Calculated properties

- Pd₄V₅W₃ (I4mm, #107), I4mm order with 33% unlike pairs: hybrid DFT (HSE06) (remark: doubtful: it includes the strain energy of another functional's geometry) relative energy taking the I4mm atomic ordering with 50% unlike-species pairs as zero -23.71 meV/atom